DFT results

amorphous InGaZnO4, In atom (with a share of the trapped electrons; neighbours O at 2.14, 2.16, 2.28 and 2.58 Å; nearest metal Zn at 2.55 Å; 3.28 Å from the defect) at interstitial H (charge -1; as a hydroxyl; nearest metals Zn at 2.5 Å, Ga at 2.6 Å, Ga at 2.6 Å, Zn at 2.7 Å and In at 3.0 Å) by LAK ΔSCF on r2SCAN geometries (remark: not checked against measurements; a learned potential made the glass; it may ionize in a larger cell; metals trap two of the electrons, and in HSE06 such forms are almost never as stable as charge +1; includes a lasting rearrangement of the glass; without the cell's charged background, about 0.2 eV higher per unit of positive charge) -> XPS chemical shift ΔEb of the In 3d level relative to its mean in the defect-free film -0.56 eV
monoclinic HfO2 (#14), substitutional vanadium impurity at the Hf site, total spin moment of 1 μB in the +2 charge state and 0 μB in the +1 charge state by HISS (remark: the same atoms are lower as another defect) -> configuration-coordinate difference ΔQ between the q = +2 and q = +1 equilibrium geometries 3.30 amu^½ Å, largest atomic displacement between the +2 and +1 charge states 0.17 angstrom
amorphous Ga2O3, O atom (bonded to 4 Ga; 2.63 Å from the defect) at interstitial H (charge -1; as H on metal; nearest metals Ga at 1.6 Å, Ga at 2.1 Å, Ga at 2.8 Å, Ga at 2.8 Å and Ga at 3.5 Å) by LAK on r2SCAN geometries (remark: such values missed their lab check; a learned potential made the glass; usually not the lowest form at this charge) -> ¹⁷O QCC (C_Q) 2.41 MHz
clean Cu(111) single-crystal surface, ordered monolayer of the phosphonic acid C4H11O3P (R-PO(OH)2 → RPO3H* + ½ H2, R = butyl), coverage 4.55 molecules nm⁻², 1 per surface cell by rev-vdW-DF2 -> number of gauche defects in the chains 0 per cell, average number of bonds formed with the substrate 3 per molecule, average O–Cu bond length (molecule–surface) 2.17 angstrom
h-BN, v_{B}, measured cell parameters, net charge -2, electron spin 1/2, defect symmetry close to Cs by HSE06 -> total net spin on boron atoms 0.01 electrons, total net spin on nitrogen atoms 0.99 electrons
the reaction 11/4 Mo3Si(s) + SiH3CH3(g) → 5/4 Mo5Si3(s) + Mo2C(s) + 3 H2(g) by RPBE//rev-vdW-DF2 (remark: not checked against measurements) -> reaction energy (electronic) 0.13 eV, Gibbs reaction energy at 200 °C, all gases at 1 bar each -1.18 eV, Gibbs reaction energy at 300 °C, all gases at 1 bar each -1.38 eV, Gibbs reaction energy at 400 °C, all gases at 1 bar each -1.59 eV
zinc-blende GeSi, Sb_{Si}, ordered approximant, net defect charge +1 e by HSE06 -> d_Sb–Ge (4 nearest Ge) 2.60 angstrom, stretching force constant between antimony and each of its 4 nearest germanium atoms 7.2 eV/Å²
LaRh (#63), DFT-r2SCAN optimised structure, a0 < c0 < b0 by HSE06 -> areal ballistic conductance for transport normal to the (111) plane 0.269 ×10¹⁵ S/m²
Pca2₁ Hf0.25Zr0.75O2, zero stress, single Zr24Hf8O64 SQS, single domain, axis 1 ∥ long axis, axis 3 ∥ P (fluorite reference) by LDA (remark: not checked against measurements) -> C44 89 GPa, C55 96 GPa, C66 135 GPa
cyclo[C(CHC)CHCHCHCH] adsorbed on Ru(0001) precovered with 3.9 O per nm², lateral cell area: 1.02 nm² by rev-vdW-DF2 (remark: this method missed its lab check on clean surfaces; the layer rearranges into a higher form than its reference, and a lower one may exist) -> ΔE_form (ref. CH4(g) and H2(g)) 6.22 eV, shift in adsorption energy vs. the clean surface (positive if weaker) 0.67 eV
one Ru atom on free-standing graphene with a divacancy whose 4 rim atoms are replaced by N by HSE06+rVV10 on r2SCAN+rVV10 geometries (remark: not checked against measurements; leaving the opening costs more; this method shows no barrier at that structure) -> penetration barrier through the sheet from the landing site -0.04 eV
P21/c ZrO2 with 3.12% of the cations replaced by In and 3.12% by Nb, zero stress, one Zr30InNbO64 special quasirandom structure (SQS) by r2SCAN+rVV10 (remark: not checked against measurements) -> smallest pseudocubic lattice constant 5.123 angstrom, median of the three pseudocubic lattice parameters 5.228 angstrom, long-axis lattice parameter of the pseudocubic cell 5.286 angstrom
Si(110) with adsorbed H covering the rest of the surface, band of the bend of SiH bonded to three Si (mixed with the wag of PH2 bonded to Si; 7 modes per cell) at the reacting site after the step PH3(g) → PH2* + H* (at two bonded surface atoms (bare Si and bare Si)), A_cell = 1.3 nm² by PBEsol (remark: the product may have lower forms) -> harmonic band position averaged over modes with intensities as weights 593 cm⁻¹
aqueous cleavage of the Si-Si bond of SiH-Si at a corner of a ten-atom cage cut from silicon and capped with H, as on a (111) face (a cluster model of silicon) by F⁻, 3 additional explicit water molecules, 1 M etchant, associative mechanism by ωB97M-V/SMD//B3LYP-D4 (remark: this method missed its lab check) -> electronic energy of the pre-reaction complex with respect to the separated reactants -26.4 kJ mol⁻¹, electronic energy of TS1 (Si–F bond formation) relative to the isolated reactants 9.9 kJ mol⁻¹, electronic energy of intermediate 1 (adduct) referenced to the infinitely separated reactants -11.6 kJ mol⁻¹, electronic energy of the post-cleavage intermediate Int2 (new ligand on the central atom) relative to the separated-reactant asymptote 25.2 kJ mol⁻¹, electronic energy of the third intermediate relative to the separated reactants (with the bond broken and a new group on the center) 28.0 kJ/mol, electronic energy of TS4 (H transfer) relative to the separated reactants 48.2 kJ mol⁻¹
clean (110) facet of W, reaction RuCpEt(CO)2 → C9H9O2Ru* + H* (by C-H scission; RuCpEt(CO)2 = dicarbonyl(cyclopentadienyl)(ethyl)ruthenium), slab cell with a surface area of 1.13 nm² by r2SCAN+rVV10 -> C–H separation at the saddle point for the bond that breaks 1.52 angstrom, lower bound on the imaginary frequency of the transition state 827 cm⁻¹, ZPE correction to the transition-state energy, relative to the separated reactants -0.20 eV
Si–O bond-breaking reaction of the SiO2 model cluster Si(OSiH3)F2-OSiH3 with HF and AcOH in water, associative mechanism, 3 additional explicit waters, preformed etchant complex at 1 mol/L by r2SCAN-D4/SMD//B3LYP-D4 (remark: this method missed its lab check; in ωB97M-V/SMD it lies below a neighboring minimum, so is no barrier from that side) -> Gibbs free energy ΔG at 25 °C of the second transition state, in which the Si–O bond breaks and H is transferred, referenced to infinitely separated reactants 36.3 kJ mol⁻¹